Simulation summary

a-SiC:H with 42 at.% H (modeled as Si$_{40}$C$_{44}$H$_{60}$), one He atom, static geometry at the minimum-energy site of one simulation cell, centre 2.12 Å from the closest atom of the guest-free glass, closest contact He···H = 2.13 Å; r2SCAN+rVV10 (remark: the glass is a bond-switching model); highest harmonic vibrational wavenumber of the guest in the rigid glass 240 cm-1; rigid-host harmonic frequency ω of guest mode 2 (in descending order of frequency) 180 cm-1; 3rd highest guest harmonic frequency in the frozen-host approximation 100 cm-1
porous OSG (SiCOH) network of composition Si$_{27}$C$_{18}$O$_{45}$H$_{54}$ with three Si atoms for every two methyl groups, one CH4 molecule, guest stationary in the most stable position of one cell, its centre 2.55 Å from the nearest atom of the empty glass, nearest guest–host pair H–H at 2.34 Å; r2SCAN+rVV10 (remark: the glass is a bond-switching model); 13th highest harmonic frequency from the guest-only partial Hessian 120 cm-1; 14th highest harmonic frequency from the guest-only partial Hessian 70 cm-1
fluorosilicate glass (SiOF) with 7% F (modelled as Si36F8O68), one Ar atom, at one cell's lowest site, centred 3.13 Å from the nearest atom of the undisturbed glass, closest contact Ar to O 3.19 Å, at rest; r2SCAN+rVV10 (remark: the glass is a bond-switching model); highest harmonic vibrational wavenumber of the guest in the rigid glass 80 cm-1; rigid-host harmonic frequency ω of guest mode 2 (in descending order of frequency) 60 cm-1; 3rd highest guest harmonic frequency in the frozen-host approximation 30 cm-1
SiCO glass without hydrogen (carbon content 9 at.%, represented by Si$_{42}$C$_{10}$O$_{64}$), one H2O molecule, static geometry at the minimum-energy site of one simulation cell, centre 2.29 Å from the closest atom of the guest-free glass, closest contact O···Si = 1.96 Å; r2SCAN+rVV10 (remark: the glass is a bond-switching model; for the intact gas, which may also react with the glass); 7th highest harmonic frequency from the guest-only partial Hessian 320 cm-1; 8th highest harmonic frequency from the guest-only partial Hessian 240 cm-1; 9th highest harmonic frequency from the guest-only partial Hessian 140 cm-1
amorphous hydrogenated silicon nitride (SiN:H) with 20 atomic percent hydrogen (simulation cell Si$_{44}$N$_{62}$H$_{26}$), one CO2 molecule, static geometry at the minimum-energy site of one simulation cell, centre 1.74 Å from the closest atom of the guest-free glass, closest contact O···H = 1.97 Å; r2SCAN+rVV10 (remark: the glass is a bond-switching model; for the intact gas, which may also react with the glass); 7th highest harmonic frequency from the guest-only partial Hessian 170 cm-1; 8th highest harmonic frequency from the guest-only partial Hessian 150 cm-1; 9th highest harmonic frequency from the guest-only partial Hessian 70 cm-1
densified amorphous SiO2, one CH4 molecule, at one cell's lowest site, centred 2.45 Å from the nearest atom of the undisturbed glass, closest contact H to O 2.18 Å, at rest; r2SCAN+rVV10 (remark: the glass is a bond-switching model); 13th highest harmonic frequency from the guest-only partial Hessian 220 cm-1; 14th highest harmonic frequency from the guest-only partial Hessian 200 cm-1; 15th highest harmonic frequency from the guest-only partial Hessian 140 cm-1
amorphous SiOCN containing 11 atomic percent hydrogen (modeled as Si$_{40}$O$_{40}$N$_{18}$C$_{10}$H$_{14}$), one Xe atom, transition-state structure in a ring of 7 Si, 2 N and 5 O atoms at the bottleneck of a single cell, with a closest contact of 2.66 Å (Xe–O), centered 1.79 Å from the nearest atom in the unperturbed amorphous network; r2SCAN+rVV10 (remark: the glass is a bond-switching model); highest harmonic vibrational wavenumber of the guest in the rigid glass 190 cm-1; rigid-host harmonic frequency ω of guest mode 2 (in descending order of frequency) 130 cm-1
non-crystalline TiO$_2$, one H2O molecule, static geometry at the minimum-energy site of one simulation cell, centre 2.32 Å from the closest atom of the guest-free glass, closest contact H···O = 1.95 Å; r2SCAN+rVV10 (remark: a learned potential made the glass; for the intact gas, which may also react with the glass); 7th highest harmonic frequency from the guest-only partial Hessian 370 cm-1; 8th highest harmonic frequency from the guest-only partial Hessian 310 cm-1; 9th highest harmonic frequency from the guest-only partial Hessian 220 cm-1